compound; symmetry; case; functional; remark; result
amorphous phase of In-Ga-Zn-O with 1:4:1 cation stoichiometry; -; "Zn atom (neighbours O at 1.97, 2.00, 2.01 and 2.02 Å; nearest metal Zn at 3.04 Å), sample 2, generated by quenching, no defect introduced"; r2SCAN ΔSCF; "not checked against measurements; a learned potential made the glass"; Zn 2p core-level shift (CLS) from the mean Zn binding energy in the pristine film 0.01 eV
InGaZnO4 (amorphous); -; "Zn atom (with a share of the trapped electrons; neighbours O at 1.92, 1.96 and 2.01 Å; nearest metal In at 2.63 Å; 2.15 Å from the defect) at an O vacancy holding one H (charge -1; as H on metal; the missing O was bonded to 2 In and 1 Zn; nearest metals In at 1.9 Å, Zn at 2.2 Å, In at 2.2 Å, Ga at 3.3 Å and Ga at 3.6 Å)"; HSE06 ΔSCF on r2SCAN geometries; "not checked against measurements; a learned potential made the glass; it may ionize in a larger cell; metals trap two of the electrons, and in HSE06 such forms are almost never as stable as charge +1; includes a lasting rearrangement of the glass; without the cell's charged background, about 0.2 eV higher per unit of positive charge"; Zn 2p core-level shift (CLS) from the mean Zn binding energy in the pristine film -0.54 eV
amorphous HfO2 on an amorphous InGa3Zn2O8 substrate; -; "Zn atom (bonded to 4 O at 1.90 to 2.02 Å; 6.2 Å into the amorphous InGa3Zn2O8 from the interface) in a stack"; PBEsol ΔSCF on HSE06 geometries; "atoms' shifts narrowly missed their lab check; one small model of the interface"; "ΔBE(Zn 2p) vs. the amorphous InGa3Zn2O8 interior mean -0.39 eV; Zn 2p binding energy shift without final-state screening, measured from the average line inside the amorphous InGa3Zn2O8 -0.35 eV; final-state (relaxation) component of the Zn 2p chemical shift referenced to the mean peak position inside the amorphous InGa3Zn2O8 -0.04 eV"
amorphous phase of In-Ga-Zn-O with 1:3:6 cation stoichiometry; -; "Zn atom (neighbours O at 1.88, 1.89 and 1.92 Å; nearest metal Ga at 3.00 Å; 2.76 Å from the defect) at an O vacancy (charge +2; the missing O was bonded to 1 In and 3 Zn; nearest metals Zn at 2.2 Å, In at 2.4 Å, Zn at 2.8 Å, Ga at 3.0 Å and Zn at 3.0 Å)"; HSE06 ΔSCF on r2SCAN geometries; "not checked against measurements; a learned potential made the glass; without the cell's charged background, about 0.2 eV higher per unit of positive charge"; Zn 2p core-level shift (CLS) from the mean Zn binding energy in the pristine film 0.64 eV
wurtzite ZnO; P63mc; Sn on Zn's site, charge +2, atom: Zn with 4 O at 1.93 to 2.09 Å, 3.3 Å from the defect; HSE06 ΔSCF on r2SCAN geometries; such values missed their lab check, which had only other elements; Zn 2p binding energy shift with respect to the pristine bulk 1.05 eV
amorphous phase of In-Ga-Zn-O with 1:3:2 cation stoichiometry; -; "Zn atom (neighbours O at 1.91, 2.01 and 2.05 Å; H at 1.64 Å; nearest metal Ga at 3.00 Å; 1.64 Å from the defect) at an O vacancy holding one H (charge -1; as H on metal; the missing O was bonded to 1 In, 1 Ga and 1 Zn; nearest metals Zn at 1.5 Å, Ga at 1.6 Å, In at 2.4 Å, Ga at 3.1 Å and Zn at 3.3 Å)"; r2SCAN ΔSCF; "not checked against measurements; a learned potential made the glass; the structure isn't a minimum in HSE06; metals trap two of the electrons, and in HSE06 such forms are almost never as stable as charge +1; without the cell's charged background, about 0.2 eV higher per unit of positive charge"; Zn 2p core-level shift (CLS) from the mean Zn binding energy in the pristine film -0.29 eV
Ga-Zn-O in the amorphous phase (Ga:Zn at. ratio 1:5); -; "Zn atom (with a share of the trapped electrons; neighbours O at 1.96 and 2.05 Å; nearest metal Zn at 2.41 Å; 4.02 Å from the defect) at interstitial H (charge -1; as a hydroxyl; nearest metals Zn at 2.4 Å, Zn at 2.4 Å, Zn at 2.6 Å, Zn at 2.6 Å and Zn at 2.7 Å)"; LAK ΔSCF on r2SCAN geometries; "not checked against measurements; a learned potential made the glass; metals trap two of the electrons, and in HSE06 such forms are almost never as stable as charge +1; includes a lasting rearrangement of the glass; without the cell's charged background, about 0.2 eV higher per unit of positive charge"; Zn 2p core-level shift (CLS) from the mean Zn binding energy in the pristine film 0.18 eV
amorphous phase of In-Ga-Zn-O with 2:1:1 cation stoichiometry; -; "Zn atom (neighbours O at 1.86, 1.91, 1.98 and 2.11 Å; nearest metal Zn at 2.72 Å), sample 3, generated by quenching, no defect introduced"; r2SCAN ΔSCF; "not checked against measurements; a learned potential made the glass"; Zn 2p core-level shift (CLS) from the mean Zn binding energy in the pristine film 0.02 eV
Ga-Zn-O in the amorphous phase (Ga:Zn at. ratio 1:1); -; "Zn atom (neighbours O at 1.95, 2.07, 2.28 and 2.48 Å; H at 1.59 Å; nearest metal Zn at 3.13 Å; 1.59 Å from the defect) at interstitial H (charge -1; as H on metal; nearest metals Zn at 1.6 Å, Ga at 2.6 Å, Zn at 2.6 Å, Zn at 3.0 Å and Ga at 3.1 Å)"; r2SCAN ΔSCF; "not checked against measurements; a learned potential made the glass; usually not the lowest form at this charge; without the cell's charged background, about 0.2 eV higher per unit of positive charge"; Zn 2p core-level shift (CLS) from the mean Zn binding energy in the pristine film -0.28 eV
amorphous In-Ga-Zn oxide (In:Ga:Zn = 5:1:6); -; "Zn atom (neighbours O at 1.95, 2.03, 2.03 and 2.06 Å; nearest metal In at 2.97 Å; 3.75 Å from the defect) at an O vacancy (charge +2; the missing O was bonded to 4 In; nearest metals In at 1.8 Å, In at 2.2 Å, In at 2.2 Å, In at 2.8 Å and In at 3.6 Å)"; LAK ΔSCF on r2SCAN geometries; "not checked against measurements; a learned potential made the glass; includes a lasting rearrangement of the glass; without the cell's charged background, about 0.2 eV higher per unit of positive charge"; Zn 2p core-level shift (CLS) from the mean Zn binding energy in the pristine film 0.60 eV
cassiterite (SnO2); -; zinc–hydrogen defect pair (Zn_{Sn}–H_{i}), charge -1, atom: Zn with 6 O at 1.97 to 2.35 Å, part of the defect; PBEsol ΔSCF on r2SCAN geometries; such values missed their lab check, which had only other elements; Zn 2p core-level binding energy shift relative to substitutional Zn on the Sn site in charge state -2 0.68 eV
amorphous phase of In-Ga-Zn-O with 3:1:1 cation stoichiometry; -; "Zn atom (neighbours O at 1.91, 1.99 and 2.00 Å; H at 1.62 Å; nearest metal In at 3.01 Å; 1.62 Å from the defect) at an O vacancy holding one H (charge -1; as H on metal; the missing O was bonded to 2 In and 1 Zn; nearest metals Ga at 1.1 Å, Zn at 1.8 Å, Zn at 2.0 Å, In at 3.3 Å and Zn at 3.4 Å)"; HSE06 ΔSCF on r2SCAN geometries; "not checked against measurements; a learned potential made the glass; it may ionize in a larger cell; metals trap two of the electrons, and in HSE06 such forms are almost never as stable as charge +1; without the cell's charged background, about 0.2 eV higher per unit of positive charge"; Zn 2p core-level shift (CLS) from the mean Zn binding energy in the pristine film -0.06 eV